{"compound": "rearranged form of bare β-Si3N4(0001)", "system": "recoil ejection of N from the surface, kick along the outward normal to the N atom, which has 3 N-Si bonds to the surface and lies 0.46 Å below the highest atom, 1.50 nm² cell at 0 K, one trajectory after a recoil of 11.79 eV", "method": "r2SCAN molecular dynamics", "restoring force on the nitrogen atom at t = 4.33 fs [eV/Å]": 5.56, "restoring force on the nitrogen atom at t = 9.3 fs [eV/Å]": 6.90, "restoring force on the nitrogen atom at t = 14.44 fs [eV/Å]": 5.01, "restoring force on the nitrogen atom at t = 22.12 fs [eV/Å]": 2.74, "restoring force on the nitrogen atom at t = 33.04 fs [eV/Å]": 1.69, "restoring force on the nitrogen atom at t = 48.13 fs [eV/Å]": 0.73}